First-principles data

kawazulite (Bi$_2$Te$_2$Se) | r2SCAN meta-GGA | volume: 34 Å³ per atom
Ra$_4$Al$_2$O$_7$ (P2$_1$/c, #14) | r2SCAN meta-GGA | density: 7.46 g/cm³ | signed distance to the hull of all other phases (positive above): 6 meV atom⁻¹ | crystal binding energy relative to isolated atoms: 5.51 eV/atom
Ta$_2$SbS$_{10}$ (P2$_1$2$_1$2, #18) | r2SCAN meta-GGA | ε$_{elec}$ from r2SCAN: 5.44
beta-FeMoO4 | r2SCAN+U | volume: 14 Å³ per atom